DFT results

We ran DFT-HSE06 on Ti3Cu [I4/mmm] and found that its calculated VBM–CBM gap is 0.00 eV. We ran DFT-PBEsol on tetragonal SiS2 [I-42d] and found that its bulk modulus is 27 GPa. When Cd3HgS2Te2 [P3m1] is calculated with MACE-MPA-0 (machine-learned potential) (remark: without LO-TO splitting), the highest Γ-point phonon frequency is 246 cm⁻¹. We ran DFT-HSE06 on zirconium disulfide (ZrS2) [I4/m] and found that its calculated smallest valence-to-conduction band gap at the same k-point is 2.054 eV. When tungsten(III) oxide (W2O3) [P63/mmc] is calculated with HSE06+D3(BJ), the ΔHf is -0.89 eV per atom. When AlZn2Au3 [Cmmm] (at 7.5 GPa) is calculated with DFT-HSE06, the electronic DOS in a window of about ±0.2 eV centered on the Fermi energy is 0.162 states/eV per atom. We ran GFN1-xTB (tight binding) on AlIn4P5 [I-4m2] and found that its bulk modulus is 69 GPa. When vanadium monoselenide (VSe) [P63/mmc] (-2.4% biaxial strain in the (0001) plane) is calculated with DFT-HSE06 (remark: not the ground state), the net spin moment is 1.50 μ_B/atom. We ran DD-RSH-CAM on Ga2Y3ScN6 [P3m1] and found that its calculated VBM–CBM gap is 2.35 eV. We ran RPA@r2SCAN on PtIr [R-3m] and found that its ΔHf is 0.07 eV per atom. We ran DFT-PBEsol on NaHClF [Pmn21] and found that its ΔHf is -1.75 eV per atom. We ran DFT-PBEsol on AlGa2BN4 [P-42m] and found that its hole effective mass (harmonic mean over directions) is 0.613 m_e, its GH is 140.7 GPa, its isotropic Young's modulus in the Voigt–Reuss–Hill (VRH) scheme is 349.7 GPa, its C11 is 357.1 GPa and its C12 is 160.6 GPa. We ran MACE-MPA-0 (machine-learned potential) on In2YCsI6 [R3] and found that its bulk modulus is 7 GPa. We ran DFT-PBEsol on LaAgCdSb2 [P3m1] (at 4 GPa) and found that its volume is 25.9 Å³ per atom. We ran DFT-HSE06 on L1₂-ordered AgPt3 (-1.6% uniaxial strain along [001]) and found that its calculated VBM–CBM gap is 0.00 eV. We ran DFT-PBEsol on CuRhMg4 [I422] (+4.5% shear strain between [110] and [001]) and found that its electronic DOS in a window of about ±0.2 eV centered on the Fermi energy is 0.254 states/eV per atom, its strain energy is 4.278 meV/atom and its σ_shear is 1.694 GPa. We ran BEEF-vdW on LaAlGe [I41md] and found that its electronic DOS in a window of about ±0.4 eV centered on the Fermi energy is 0.372 states/eV per atom. We ran B1WC on LiVCoAl [F-43m] (+1.2% biaxial strain in the (001) plane) and found that its volume is 11.5 Å³ per atom. When L10 CuAu (+2% uniaxial strain along [100]) is calculated with DFT-PBEsol, the lowest ω_opt(Γ) (< 0 if imaginary) is 145.5 cm⁻¹. When MgAgP [P4/nmm] is calculated with DFT-PBEsol, the bulk modulus is 88 GPa. When Al2GaAsSb2 [P3m1] is calculated with mTASK, the calculated smallest valence-to-conduction band gap at the same k-point is 0.468 eV. When AlZn3 [C2/m] (-1% biaxial strain in the (010) plane) is calculated with HISS (remark: doubtful: the k-mesh, or the interpolation on it, may be too coarse), the volume is 15.5 Å³ per atom. We ran SevenNet-0 (machine-learned potential) on iridium oxide (IrO2) [P42/mnm] (+2% uniaxial strain along [110], other dimensions held) and found that its strain energy is 5.671 meV/atom and its σ (uniaxial, tension positive) is 8.210 GPa. When GaPt2TiSr [I-4m2] (-1.5% biaxial strain in the (001) plane) is calculated with DFT-HSE06, the electronic DOS in a window of about ±0.2 eV centered on the Fermi energy is 0.737 states/eV per atom, the strain energy is 3.440 meV/atom and the direction-averaged in-plane stress σip (positive for tension) is -1.717 GPa.